Within DFT (LDA), a 3-layer stack of α-In2Se3 (fourfold side down) in AbBcA CaAbC BcCaB stacking (anion positions in capital letters, lowest atomic plane first) (remark: not checked against measurements; rough, as the gap is nearly or fully closed) is found to have a mean electrostatic potential at the atomic positions in layer 2 referenced to that in layer 1 (bottom layer counted first) of -694.1 mV and a mean electrostatic potential at the atomic positions in layer 3 referenced to that in layer 2 (bottom layer counted first) of -648.0 mV.
WSe₂, 6 layers, AbA/CaC/BcB/CaC/AbA/BcB stacking (anion positions in capital letters, lowest atomic plane first) was studied in DFT (LDA) (remark: not checked against measurements), where its mean electrostatic potential at the atomic positions in layer 2 referenced to that in layer 1 (bottom layer counted first) equals 78.3 mV, its mean electrostatic potential at the atomic positions in layer 3 referenced to that in layer 2 (bottom layer counted first) equals 63.7 mV, its mean electrostatic potential at the atomic positions in layer 4 referenced to that in layer 3 (bottom layer counted first) equals -63.6 mV, its mean electrostatic potential at the atomic positions in layer 5 referenced to that in layer 4 (bottom layer counted first) equals -65.5 mV and its mean electrostatic potential at the atomic positions in layer 6 referenced to that in layer 5 (bottom layer counted first) equals -78.3 mV.
Within DFT (LDA), a 6-layer stack of BN in Ab Bc Ca Bc Ab Bc stacking (sites lettered from the bottom, anions in capitals) (remark: not checked against measurements) is found to have a mean electrostatic potential at the atomic positions in layer 2 referenced to that in layer 1 (bottom layer counted first) of 163.5 mV, a mean electrostatic potential at the atomic positions in layer 3 referenced to that in layer 2 (bottom layer counted first) of 141.8 mV, a mean electrostatic potential at the atomic positions in layer 4 referenced to that in layer 3 (bottom layer counted first) of -141.8 mV, a mean electrostatic potential at the atomic positions in layer 5 referenced to that in layer 4 (bottom layer counted first) of -142.7 mV and a mean electrostatic potential at the atomic positions in layer 6 referenced to that in layer 5 (bottom layer counted first) of 126.4 mV.
Within rev-vdW-DF2, a 3-layer stack of α-In2Se3-type In2S3 (fourfold side down) in AbBcA BaAcB AbBcA stacking (anion positions in capital letters, lowest atomic plane first) (remark: not checked against measurements; rough, as the gap is nearly or fully closed) is found to have a mean electrostatic potential at the atomic positions in layer 2 referenced to that in layer 1 (bottom layer counted first) of -743.3 mV and a mean electrostatic potential at the atomic positions in layer 3 referenced to that in layer 2 (bottom layer counted first) of -714.2 mV.